Computed values

a CuF6Pt(10-10) slab in R-3 (d_slab = 5.8 Å) was studied in DFT-LDA (remark: doubtful: the gap is so narrow that the bands may be crossed or inverted), where its computed electronic band gap equals 0.05 eV. a CoFeNi4(110) slab in Pmm2 (d_slab = 4.0 Å) was studied in HISS, where its computed electronic band gap equals 0.00 eV. Within HSEsol, InSbGeTe4 in R3m is found to have a computed electronic band gap of 0.41 eV. an AsAuTe(010) slab in Cm (d_slab = 6.0 Å) was studied in HSE03+SOC, where its computed electronic band gap equals 0.15 eV. an Ag5Sn(100) slab in Cmmm (d_slab = 4.2 Å) was studied in DFT (PBEsol), where its computed electronic band gap equals 0.00 eV. a GaIn4Se2Te3(11-20) slab in R-3m (d_slab = 6.3 Å) was studied in hybrid DFT (HSE06), where its computed electronic band gap equals 0.00 eV. Within hybrid DFT (HSE06), a H2Ta(111) slab in Fm-3m (d_slab = 20.8 Å) is found to have a computed electronic band gap of 0.00 eV. Within hybrid DFT (HSE06), the (010) surface of Ba3Au4Cu2 in C2/m (4.6 Å film) is found to have a computed electronic band gap of 0.00 eV. Within TASK, a BeCd2SeTe2(010) slab in Imm2 (d_slab = 4.3 Å) is found to have a computed electronic band gap of 3.02 eV. a Be2O7SiY2(100) slab in P-421m (d_slab = 3.6 Å) was studied in DFT (PBEsol), where its computed electronic band gap equals 3.92 eV. Within DFT (r2SCAN), the (101) surface of AgTaO3 in P4/mbm (6.4 Å film) is found to have a computed electronic band gap of 2.48 eV. Bi2Ca2Cd in Cmc21 was studied in HSE03+SOC, where its computed electronic band gap equals 0.00 eV.